{"compound": "cubic hafnium dioxide", "method": "DFT-r2SCAN", "lattice constant a [Å]": 5.034, "density [g/cm³]": 10.96, "mean distance to the nearest neighbour [Å]": 2.180, "shortest distance from Hf to another atom [Å]": 2.180, "measured": "a = 5.1 Å (CaF2 type (C1)), density 10.43 g/cm³ (cubic)"}
{"compound": "cesium metaarsenite", "space_group": "P3121, #152", "method": "SevenNet-0 (machine-learned potential)", "volume [Å³ per atom]": 22.1}